Computed values

Q: What does r2SCAN on r2SCAN+rVV10 geometries give for a surface O atom (bonded to H and Hf, and to Si of the adsorbate; 0.3 Å above the adsorbate-free surface's top heavy atom) beside intact adsorbed SiMeCl3 on hydroxylated monoclinic HfO2(-111), with 2.3 terminal OH and 2.3 bridging OH per nm² (coverage 0.76 per nm²) (remark: at best metastable, as a reacted form is lower)?
A: The initial-state Bader charge of O (no core hole) is -1.47 e and the q_Bader(O) with the core hole (hole charge included) is -0.92 e.